HSE06 on r2SCAN+rVV10 geometries run on GaN (wurtzite), Mg content 16.7% and Hf content 16.7% of cation sites, film orientation (0001), -2% biaxial strain, single quasi-random Ga₃₂Mg₈Hf₈N₄₈ supercell, lowest unconstrained path located for switching 48 formula units finished: computed band gap (at the transition state) = 2.8 eV
HSE06 ΔSCF on r2SCAN+rVV10 geometries run on AlN(101̄0) (clean surface), C atom (bonded to O and 2 C) of intact adsorbed hexafluoroacetylacetone (enol), surface coverage 1.08 nm⁻² (remark: its lab check passed, but had no case like this; at best metastable, as a reacted form is lower; less sure, as electrons probably drifted into a level that the hole pulls down) finished: C 1s binding energy (referenced to the vacuum level of the adsorbate-free surface, calibrated to one measured line) = 291.91 eV
hybrid DFT (HSE06) run on MgZn₃Se₄ (P4̄3m, No. 215), Pt in an interstitial position, atomically ordered alloy, each species in equilibrium with its pure elemental phase (remark: a lower state may be missing; a hybrid suits this metal reservoir poorly; not checked against measurements) finished: energy of defect formation with the Fermi level at the gap centre = 1.77 eV, most stable charge state with the Fermi level at midgap = 0.00 e, defect formation energy at the valence band maximum (q = +2) = 0.60 eV, defect formation energy at the valence band maximum (q = +1) = 1.03 eV, defect formation energy at the valence band maximum (q = 0) = 1.77 eV
r2SCAN+rVV10//rev-vdW-DF2 run on the reaction Al(C2H5)2(EtCp)* → Al(C2H5)2* + (EtCp)* on Al-terminated Ni2Al3(10-11) (remark: the same calculation in rev-vdW-DF2 missed its lab check) finished: transition-state energy relative to the gas-phase reactant = -2.19 eV
PBE0-D3(BJ)//ωB97X-D3(BJ) run on the gas-phase protolysis Ta(CH3O)4(NH2) + NH3 → Ta(CH3O)3(NH2)2 + CH3OH (remark: the same calculation in ωB97M-V missed its lab check on activation energies; the saddle lies below the separated products) finished: ΔH‡ (298 K, singlet path, vs. separated reactants) = 11.8 kJ/mol
r2SCAN+rVV10 run on AlN (0001) growth surface, 2×2, with N adatoms and H surface coverage, neutral B atom on Al's site, cell cross-section 1.00 nm² parallel to the surface finished: Bader charge of the B atom (in the top atomic layer (a covered site)) = 2.13 e, Bader atomic charge of B in the fifth atomic layer from the surface = 2.19 e
HSE06 on r2SCAN geometries run on cubic ZnS (F-43m) with I on 3.12% of the S sites (8.0×10²⁰ cm⁻³), periodic array of neutral dopants, at the undoped r2SCAN lattice, no spin-orbit coupling (remark: this method missed its lab check) finished: computed electron-induced band gap change in the pristine host (jellium model, equal carrier density) = -0.094 eV
r2SCAN+rVV10 run on a-Ta₃N₅, one Ar atom, at rest in the deepest energy well of a single cell, centered 0.3 Å from the closest atom of the undisturbed matrix, with a closest contact of 2.81 Å between Ar and Ta (remark: a learned potential made the glass; bonds of the glass change) finished: harmonic vibrational frequency of the guest's highest mode with the glass atoms frozen = 190 1/cm, 2nd highest harmonic normal-mode frequency of the gas species with the glass network fixed = 170 1/cm, 3rd highest harmonic frequency of the guest (host atoms fixed) = 120 1/cm
r2SCAN ΔSCF on r2SCAN+rVV10 geometries run on hydroxylated monoclinic ZrO₂(001) surface (7.5 bridging OH/nm²), N atom (in C6H17HfN2O; bonded to 2 C and Hf; one of 2 alike) of the adsorbed product of the step O-Hf(NEtMe)3* + H2O → O-Hf(NEtMe)2(OH)* + HNEtMe (earlier: Hf(NEtMe)4 binds at O-H and loses NEtMe as HNEtMe), surface coverage 0.93 nm⁻² (remark: not checked against measurements; the product may have lower forms) finished: binding-energy offset of the N 1s photoemission line from that of N bonded to one Hf and 2 C in Hf(NMeEt)4 gas = -0.62 eV, N 1s core-level shift in the initial-state approximation, referenced to N bonded to 2 C and one Hf in the free Hf(NEtMe)4 molecule = 0.20 eV, N 1s BE shift due to core-hole screening, relative to N coordinated by 2 C and Hf in gas-phase TEMAH = -0.82 eV
rev-vdW-DF2 run on surface reaction CH₃CH₂I* → CH₃CHI* + H* over Ir(111) at a Me-amd coverage of 2.5 per nm², 1.61 nm² cell, Me-amd: N,N'-dimethylacetamidinate finished: transition-state C–H bond length for the bond being broken = 1.29 Å, magnitude of the TS imaginary frequency with the slab atoms held fixed = 295 1/cm, net Bader charge of the adsorbate at the transition state = 0.11 e, zero-point energy correction to the forward activation energy = -0.10 eV
G0W0@ωB97X-D3(BJ)//ωB97X-D3(BJ) run on gaseous GaCl(NH2)2, name: diamidochlorogallium (remark: not checked against measurements) finished: electron binding energy of occupied level 8, numbered downward from the highest with degenerate levels taken together = 16.8 eV, electron binding energy of occupied level 9, numbered downward from the highest with degenerate levels taken together = 24.4 eV, electron binding energy of occupied level 10, numbered downward from the highest with degenerate levels taken together = 25.8 eV, electron binding energy of occupied level 11, numbered downward from the highest with degenerate levels taken together = 26.7 eV, electron binding energy of occupied level 12, numbered downward from the highest with degenerate levels taken together = 26.7 eV, electron binding energy of occupied level 13, numbered downward from the highest with degenerate levels taken together = 27.3 eV
binary-encounter-Bethe (BEB) theory on G0W0 levels//ωB97X-D3(BJ) run on gaseous AsOBr3, name: tribromooxoarsenic (remark: this method missed its lab check) finished: total electron ionization (EI) cross-section maximum = 16.8 Å²
DFT (r2SCAN) run on Si:Zn (Fd-3m, [Zn] = 7.7×10²⁰ cm⁻³, 1.56% of Si sites), periodic charge-neutral doping, pristine r2SCAN lattice constants, SOC not included (remark: not checked against measurements) finished: Fermi level position below the VBM in a rigid-band model of the undoped host with the same number of holes = 0.396 eV, density of states at the Fermi energy for a rigid-band model of the pristine host with equal hole density = 6.3e+21 per eV per cm³
DFT (r2SCAN) run on Ru (P6₃/mmc, No. 194), Si-H pair (Si on Ru's site and interstitial H), 4.46 Å pair in a 96-site cell, 1 host atom common to both first shells, H–Ru coordination number 6 (remark: not checked against measurements) finished: pair binding energy (positive when binding is favorable) = 0.006 eV
ωB97X-D3(BJ) run on transition state for gas-phase ligand exchange between SiHCl₃ and SiH₄ to give SiH₂Cl₂ and SiH₃Cl, singlet-state reaction finished: imaginary frequency ν‡ (absolute value) = 285 1/cm, Si···Si separation in the additional bonding interaction between the two reactants = 2.91 Å, Mayer bond index of the additional Si–Si bond between the reactant fragments = 0.20, Hirshfeld partial charge summed over the first reactant's atoms = -0.11 e
r2SCAN+rVV10 run on α-cristobalite SiO2(101) with 4.9 single silanols per nm², band of the antisymmetric Hf-Cl stretch of Cl bonded to Hf (one mode per cell) at the reacting site after the step Y-O-H* + HfCl4 → Y-O-HfCl3* + HCl (earlier: YCp3 binds at O-H and loses Cp as CpH, then H2O replaces the grafted group's Cp with OH, releasing CpH (twice)), 1.6 nm² cell (remark: not checked against measurements; one OH had gained or lost an atom beforehand, which the equation doesn't show; the product may have lower forms; less sure, as it couples to atoms that were held) finished: per-cell infrared absorption intensity for light polarized normal to the surface = 10 km/mol
DFT (PBEsol) run on diffusion of O along the Mo(110)–TaN(0001) coincidence boundary, with N-terminated WC-type TaN, surface cell ratio 15:14, misorientation 0.4°, ε1 = 1.4% and ε2 = -0.7% in TaN (remark: the same calculation in r2SCAN missed its lab check; an idealized interface) finished: substitutional O energy relative to the most stable O site there = 1.01 eV
r2SCAN+rVV10 on rev-vdW-DF2 geometries run on bare (100)-oriented TiN surface, ordered monolayer of the amine C4H11N (R-NH2 → RNH2*, R = butyl), grafting density 4.48 molecules/nm², 2 per simulation cell (remark: this kind of calculation missed its lab check; such changes were mostly too negative) finished: work function difference (coated minus uncoated) = -1.80 eV
LAK on r2SCAN geometries run on amorphous In-Ga-Zn-O (In:Ga:Zn = 1:4:1), O atom (bonded to 1 In and 2 Ga; to 2 Ga without the defect; 3.13 Å from the defect) at an O vacancy holding one H (charge -1; as H on metal; the missing O was bonded to 3 Ga; nearest metals Ga at 1.5 Å, Ga at 2.1 Å, Ga at 2.4 Å, Ga at 3.7 Å and Ga at 3.8 Å) (remark: such values missed their lab check; a learned potential made the glass; metals trap two of the electrons, and in HSE06 such forms are almost never as stable as charge +1) finished: C_Q (e²qQ/h) of ¹⁷O = 5.30 MHz
hybrid DFT (HSE06) run on zinc blende SiGe (F4̄3m, No. 216), Se substitutional on Si, an ordered alloy, charge +1, spin 1/2, about Td symmetry, nucleus: Ge with 4 Si at 2.40 Å, 7.69 Å from the atom with the most spin, mean of 12 alike (remark: the isotropic part lacks core polarization) finished: isotropic hyperfine coupling A_iso of the ⁷³Ge nucleus = -1.60 MHz, uniaxial part (A∥ − A_iso)/2 of the Ge-73 hyperfine tensor = -0.10 MHz
PBEsol ΔSCF on HSE06 geometries run on Al₂O₃/4H-SiC(0001), Al atom (bonded to 2 O at 1.78 to 1.84 Å, 1 C at 2.00 Å and 1 Al at 2.49 Å; 2.0 Å from the defect's centre; 1.1 Å into the amorphous Al2O3 from the interface at the C face (000-1) of 4H-SiC) at an O vacancy (charge -2; 1.8 Å into the amorphous Al2O3 from the interface at the C face (000-1) of 4H-SiC) in a stack (remark: atoms' shifts narrowly missed their lab check; one small model of the interface; the frozen core made Al's shifts 12% off in test molecules) finished: Al 2p binding energy shift relative to the average inside the defect-free amorphous Al₂O₃ = -2.76 eV, ΔE_init(Al 2p) relative to the mean binding energy inside defect-free a-Al₂O₃ = -1.81 eV, Al 2p binding energy shift arising from final-state effects, relative to the average line inside the amorphous Al₂O₃ in the absence of the defect = -0.95 eV
DFT (r2SCAN) run on IrSi (Pnma, No. 62), free-standing 1.07 nm diameter [001] nanowire, 40 atoms per unit cell, composition Ir₂₀Si₂₀ (remark: this method missed its lab check on elements' work functions) finished: WF = 4.83 eV
DFT (r2SCAN) run on amorphous In-Ga-Zn-O (In:Ga:Zn = 1:1:4), Zn atom (bonded to 4 O; 3.47 Å from the defect) (the higher in shift of 2 such) at an O vacancy (charge 0; the missing O was bonded to 2 Ga and 2 Zn; nearest metals Ga at 1.5 Å, Ga at 1.6 Å, Zn at 2.5 Å, Zn at 2.8 Å and Zn at 3.3 Å) (remark: not checked against measurements; a learned potential made the glass; includes a lasting rearrangement of the glass; with the core hole its sign may differ) finished: initial-state zinc 1s core-electron binding energy minus its mean value in the film without defects = 0.04 eV, Zn 1s BE shift (initial state only, same atom, defective minus pristine) = -0.09 eV
DFT (r2SCAN) run on ZrC (Fm3̄m, No. 225), vacancy-mediated Cr diffusion, replacing zirconium, with a zirconium-site vacancy as its partner (remark: not checked against measurements; a lower path may be missing; activation energies built on it missed their lab check) finished: activation energy for migration in three dimensions = 4.85 eV, maximum saddle-point energy of the dopant-moving jumps, with the lowest dopant–vacancy pair as zero = 4.85 eV
r2SCAN+rVV10//rev-vdW-DF2 run on the reaction Rh(EtCp)* → Rh(cyclo[C(CHCH3)CHCHCHCH])* + H* on Rh(100) (remark: the same calculation in rev-vdW-DF2 missed its lab check) finished: activation barrier relative to the adsorbed reactant = 0.86 eV
hybrid DFT (HSE06) run on P21/c monoclinic HfO₂ with cation-site Y (3.12%) and anion-site H (1.56%), zero pressure, one Hf₃₁YO₆₃H SQS (remark: not checked against measurements) finished: mean optical dielectric constant = 4.25
DD-PBE0 on HSE06 geometries run on cubic diamond (C), substitutional Hg impurity, charge -1, spin 1/2, about C3v symmetry, nucleus: C with 4 C at 1.52 to 1.54 Å, 3.67 Å from the atom with the most spin, mean of 3 alike finished: A_iso(¹³C) = 6.38 MHz, b(¹³C) (where A∥ = a + 2b) = 1.18 MHz, net spin within the atom's Voronoi cell = 0.007 electrons
hybrid DFT (HSE06) run on V_Al near the Si₃N₄/Al₀.₂₅Ga₀.₇₅N interface on the polar faces of Al₀.₂₅Ga₀.₇₅N, 3.9 Å into the Al₀.₂₅Ga₀.₇₅N from interface 2 (N-face (0001̄) Al₀.₂₅Ga₀.₇₅N against Si₃N₄), site bonded to 4 N (remark: one site in one model; the defect moves or rebonds away from this site) finished: net spin moment, q = -3 = 0.00 μB, nearest N–N spacing across the vacancy for q = -3 = 2.91 Å
rev-vdW-DF2//r2SCAN+rVV10 run on SnF₄ (001) surface, reaction Sn(NH3)* + NH3(g) → Sn(NH3)2* at a top Sn atom (originally bonded to 6 F), simulation cell with a 1.65 nm² cross-section parallel to the surface (remark: not checked against measurements) finished: energy change on ligand uptake = -1.07 eV
HSE06-D3(BJ) on r2SCAN+rVV10 geometries run on bilayer of MoSiGeN4 (N-Ge-N-Mo-N-Si-N from the bottom) on WSi2N4 in AbBcBbA AbBcBbA stacking, anion positions in capital letters, lowest plane first, strained to remove the lattice mismatch (remark: not checked against measurements; sensitive to the layer spacing, which this method didn't relax) finished: energy vs. the AbBcBbA BcCaCcB stacking = 95.89 meV per unit cell
binary-encounter-Bethe (BEB) theory on Hartree-Fock orbitals with an ωB97M-V threshold run on gaseous AlMe2(iPr-amd), name: (N,N'-diisopropylacetamidinato)dimethylaluminium (remark: not checked against measurements) finished: electron kinetic energy at the ionisation cross-section peak (E_peak) = 75 eV
RPBE at r2SCAN's lattice run on zinc-blende GaAs (F-43m), N on As's site next to a vacancy of As, charge +3, Cs symmetry, local vibrational mode: the 2nd highest of 3 finished: harmonic frequency calculated in the 64-atom host supercell with one k-point = 453 1/cm